First-principles data

Ti2Pt3Ni3 (Pmmm) | DFT (LDA) | computed band gap 0.0 eV
RuN$_{3}$O$_{3}$Br (P6$_{3}$mc, No. 186) | PET-MAD-S 1.6+D3(BJ) (machine-learned potential) (remark: without LO-TO splitting) | ω$_{max}$(Γ) 1891 1/cm